Simulation summary

## Y6MnSn2 (space group P-62m), (10-10) surface, 7.0 Å film
HISS results
electron work function: 3.07 eV

## monoclinic ordered LiAl0.5Ga0.5Se2 (space group Pc)
r2SCAN meta-GGA results
atomic volume: 23.2 Å³ per atom

## BaYb2NiO5 (space group Immm), (100) surface, 7.4 Å film
optPBE-vdW results
remark: doubtful: the cells may be in different spin or electronic states, so their differences needn't come from the stated change; 4f levels left out
ionization potential: 3.98 eV

## CsGaBr4 (space group Pnma), (100) surface, 18.2 Å film
HSE12 results
calculated VBM–CBM gap: 5.10 eV

## trigonal PbMn2O6 (space group P-31m), Al-for-Mn substitution (Al(Mn)), site fraction 1/6
rev-vdW-DF2 results
remark: not the ground state; doubtful: it includes the strain energy of another functional's geometry
ΔE_sub: -2.24 eV

## monoclinic LaCrOSe2 (space group C2/m)
HSE12s results
max. atomic spin moment ms: 3.132 μ_B

## zinc(II) bromide, neutral Zn on the Br site (Zn(Br)) in a sheet, supercell of 36 atoms
GGA-PBEsol results
remark: doubtful
electron affinity χ: 4.46 eV

## orthorhombic Ca2IrPd3Ga4 (space group C222), Al-for-Ga substitution (Al(Ga)) (site 1 of 3), site fraction 1/12
r2SCAN meta-GGA results
lattice constant a: 5.979 Å
cell length b: 6.001 Å
unit-cell parameter c: 10.34 Å
mean dopant-site bond length (CN = 4): 2.516 Å
volumetric strain based on volume per atom: -0.041 %